Simulation summary

formula & symmetry & theory & result \\
\hline
Ba$_4$O$_{12}$Ru$_3$Ta & R-3m, No. 166 & DFT (r2SCAN) & formation energy relative to the convex hull 0.0 meV/atom; cohesive energy (E$_{coh}$) 5.87 eV/atom; mass density 7.38 g/cm^3; E$_{form}$ (SOC) -2.417 eV/atom \\
OSc$_3$Sn & P4/mbm, No. 127 & DFT (r2SCAN) & number of 2p electrons per oxygen atom in filled states 5.0; O 2p-band center vs. E$_F$ (occupied states) -6.66 eV \\